formula	symmetry	system	theory	result
MnCo2AuN	P4/mmm	-	r²SCAN	Mn 3d contribution to N(E_F) in states per eV per Mn atom 0.26; Co 3d contribution to N(E_F) in states per eV per Co atom 0.78; Au 5d contribution to N(E_F) in states per eV per Au atom 0.082; N 2p contribution to N(E_F) in states per eV per N atom 0.23
Cs3PaPu3Se8	R-3m	-	r2SCAN+rVV10	Cs-site V_zz -11.9 ×10²¹ V/m²; quadrupole asymmetry parameter for cesium 0.45; Cs quadrupolar coupling magnitude 0.985 MHz; Cs NQR frequency ν_NQR (highest line) 0.207 MHz
La2RuRh3Sb4	P-4m2	-	r²SCAN	La-site V_zz 2.15 ×10²¹ V/m²; quadrupole asymmetry parameter for lanthanum 0.46; La quadrupolar coupling magnitude 10.7 MHz; La NQR frequency ν_NQR (highest line) 2.24 MHz; Ru-site V_zz -6.74 ×10²¹ V/m²; quadrupole asymmetry parameter for ruthenium 0.00
TiRhGa	P63/mmc	-	r²SCAN	product of resistivity and electron mean free path along the least favourable axis 28.8 ×10⁻¹⁶ Ω m²
GdBe13	Fm-3c	-	r²SCAN	ΔE_f -0.19 eV/atom
NaMgSnCl6	P-31c	-	r2SCAN+rVV10	saturation magnetization 0.052 T
Ba(NH3)2Br2	R-3m	-	HSE	calculated E_g 5.60 eV
ZrVW	Imma	-	r²SCAN	incompressibility 176 GPa
LuCoH3	Cmcm	-	r2SCAN+SOC	orbital moment per Co atom (M ∥ c) 0.048 Bohr magnetons; Co orbital moment for magnetization along [3 −4 0] 0.059 Bohr magnetons
Hf2MoNi	P4/mmm	-	r²SCAN	optical dielectric constant (real part, 633 nm) -1.0; imaginary permittivity ε″ at 633 nm 20
C4H12F6N2Si	C2/c	-	r2SCAN+rVV10	N-site V_zz -2.19 ×10²¹ V/m²; quadrupole asymmetry parameter for nitrogen 0.83; N quadrupolar coupling magnitude 1.08 MHz; N NQR frequency ν_NQR (highest line) 1.04 MHz; Si-site V_zz 0.92 ×10²¹ V/m²; quadrupole asymmetry parameter for silicon 0.05
V2CrMn	P4/mmm	-	r²SCAN	V magnetic moment -1.42 Bohr magnetons; Cr magnetic moment 1.77 Bohr magnetons; Mn magnetic moment 2.17 Bohr magnetons
Zr4NiN2	Cmcm	-	r²SCAN	lightness in the CIE L*a*b* color space 74; CIE a* 2; CIELAB b* (+ yellow, − blue) 1; C*_ab 3
RbCuMoBr6	C2	-	HSE	calculated smallest direct gap 1.49 eV
CsYSe2	P63/mmc	-	r2SCAN+rVV10	m_n* parallel to the (001) plane 0.48 m_0; electron effective mass along c 0.56 m_0
LaBSe3	P21/c	-	HSE	calculated E_g 1.82 eV
Ti2Rh9Sn	P4/mmm	-	r²SCAN	lightness in the CIE L*a*b* color space 84; CIE a* 1; CIELAB b* (+ yellow, − blue) -1; C*_ab 2
CsBaAsS4	Pnma	-	r2SCAN+rVV10	energy offset between the first and second valence bands 0.00 eV
Y3Pt7Ge2	Cmmm	-	r²SCAN	absorption cross section per particle volume (C_abs/V) for a small sphere immersed in water, 400 to 700 nm 15 μm²/μm³; absorption cross section per particle volume (C_abs/V) for a small sphere immersed in water, 700 to 1350 nm 4.9 μm²/μm³
La2Co2Sn	C2/c	-	r²SCAN	electronic density of states N(E_F) with SO coupling 0.66 per eV per atom
Mg2Ag9Ga	P4/mmm	-	r²SCAN	Ag–Ag nearest-neighbor distance 2.87 Å; distance between the nearest silver and gallium atoms 2.87 Å; distance between the nearest magnesium and silver atoms 2.90 Å
AgGeH2F8	P-1	-	HSE	largest absolute integrated magnetization in any Ag atomic sphere 0.64 Bohr magnetons
ZrMoAl6	P4/mmm	-	r²SCAN	lightness in the CIE L*a*b* color space 76; CIE a* 4; CIELAB b* (+ yellow, − blue) -5; C*_ab 6
Ba2CuO4	I4/mmm	-	r²SCAN	interband contribution to ε_2 at 0.5 eV 9.1; interband contribution to ε_2 at 0.75 eV 3.4; interband contribution to ε_2 at 1 eV 3.9; interband contribution to ε_2 at 1.25 eV 7.0; interband contribution to ε_2 at 1.5 eV 7.0; interband contribution to ε_2 at 2 eV 6.3
BaGaAs	Cm	-	r2SCAN+rVV10	energy offset between the first and second valence bands 0.56 eV
CaLa2YS4	P2/m	-	r²SCAN	distance between the nearest yttrium and sulfur atoms 2.79 Å; distance between the nearest calcium and sulfur atoms 2.81 Å; distance between the nearest lanthanum and sulfur atoms 2.93 Å
Ru2AlSn	Fm-3m	99Ru Mössbauer spectroscopy	r²SCAN	Ru IS vs. Ru metal -0.63 mm/s; nuclear quadrupole coupling constant of ruthenium 0.00 mm/s
K4Ag3O6	C2/m	-	r²SCAN	effective mass of electrons 9.50 m_0
LaMnO3 (lanthanum manganite)	Pm-3m	-	r2SCAN+U	dip position in the reflection spectrum 500 nm; reflectance R(λ_dip) 3 %
Na5CeSe4	Immm	-	r2SCAN+rVV10	distance between the nearest sodium and selenium atoms 2.80 Å; distance between the nearest cerium and selenium atoms 2.99 Å
BaLaPd2Ga2	P-3m1	-	r²SCAN	dip position in the reflection spectrum 460 nm; reflectance R(λ_dip) 33 %
Mg3Cu2	R-3	-	r²SCAN	Cu 3d PDOS per atom integrated over occupied states 9.9; copper 3d band centre (filled states only, Fermi level at zero) -3.30 eV